| Crystal | Space group | System | Functional | Remark | Result |
|---|---|---|---|---|---|
| Si/Ti co-substituted Pca2₁ HfO2 (Si on 3.12% of cation sites, Ti on 3.12% of cation sites) | - | unstressed, a single quasi-random Hf30SiTiO64 supercell, uniform P reversal in which polar and spacer layers trade places | r²SCAN+rVV10 | not checked against measurements | energy barrier for polarization reversal 51.1 meV per formula unit; energy difference between the reversed and initial states at fixed dopant positions 0.2 meV per formula unit; Psp (half the switching charge along c) 47.9 μC/cm2 |
| indium gallium zinc oxide | P2/m | tungsten replacing gallium (WGa), Ga and Zn ordered in rows, charge +2, spin 1/2, about Cs symmetry, nucleus: In with 6 O at 2.12 to 2.29 Å, 3.69 Å from the atom with the most spin, mean of 2 alike | PBEsol on HSE06 geometries | sensitive to the k-mesh | Voronoi spin population of the atom 0.006 electrons |
| monoclinic hafnium(IV) oxide | - | lutetium–lithium complex (Lu_Hf–Li_i), charge 0, atom: O with 1 Li at 1.81 Å, 2 Hf at 2.05 to 2.12 Å and 1 Lu at 2.21 Å, 1.8 Å from the defect | PBEsol ΔSCF on r²SCAN geometries | such values missed their lab check | O 1s binding energy shift with respect to the corresponding site in the pristine bulk -0.03 eV; O 1s core-level shift with respect to the site-averaged pristine bulk value -0.27 eV |
| amorphous In-Ga-Zn-O (In:Ga:Zn = 1:1:4) | - | Zn atom (bonded to 4 O; 3.22 Å from the defect) at an O vacancy holding one H (charge -1; as H on metal; the missing O was bonded to 1 Ga and 2 Zn; nearest metals Ga at 1.6 Å, Zn at 1.7 Å, Zn at 2.3 Å, Zn at 3.1 Å and Zn at 3.2 Å) | r²SCAN | such values missed their lab check; a learned potential made the glass; metals trap two of the electrons, and in HSE06 such forms are almost never as stable as charge +1; the sign means little, as η is near 1 | zinc-67 quadrupolar coupling C_Q 15.1 MHz; asymmetry parameter of the nuclear quadrupole interaction 0.95 |
| amorphous ternary oxide containing indium and zinc in a mole ratio of 1 to 1 | - | 90 O atoms, no defects, quench #5 | r²SCAN | such values missed their lab check; a learned potential made the glass | average absolute nuclear quadrupole coupling constant C_Q of ¹⁷O across all sites 2.74 MHz; mean absolute ¹⁷O C_Q of the 16 OM3 sites (M = metal) 4.16 MHz; mean absolute ¹⁷O C_Q of the 71 OM4 sites (M = metal) 2.47 MHz; mean absolute ¹⁷O C_Q of the 3 OM5 sites (M = metal) 1.58 MHz |
| rhombohedral diantimony tritelluride | R-3m | bismuth replacing tellurium (BiTe), Wyckoff position 6c, coordinated by 3 Sb at an average distance of 3.00 Å | DD-RSH-CAM | - | Bi–Sb nearest-neighbour bond length for charge -1 3.02 Å; Δr(Bi) from the lattice site, q = -1 0.36 Å |
| elemental ruthenium | P6_3/mmc | randomly distributed substitutional Ge on Ru sites, 6.2 for every 100 atomic sites of the perfect crystal | PBEsol | - | root-mean-square displacement of atoms from their ideal lattice positions 0.04 Å; max. principal strain vs. ideal crystal of equal volume, any cell, ±2 % points 0.3 % |
| aqueous-phase reaction of F⁻ with Si(SiH3)F2-SiH3 (Si cluster model) that breaks the Si-Si bond | - | plus 4 explicit H2O, etchant conc. 1 M, proceeding associatively | PBE0-D3(BJ)/SMD//B3LYP-D4 | this method missed its lab check | Gibbs free energy of the reactant complex relative to the separated reactants at 25 °C 31.0 kJ/mol; free energy of intermediate 1 (adduct) at 25 °C with respect to the separated reactants -8.1 kJ/mol; second-intermediate free energy referenced to the free reactants (bond broken, entering group bonded to the centre, 25 °C) 56.8 kJ/mol; TS3 free energy relative to infinitely separated reactants (Si–O bond-forming step with 2 H transfers, T = 25 °C) 52.8 kJ/mol; free energy of the product complex with respect to the isolated reactants at 25 °C -109.3 kJ/mol |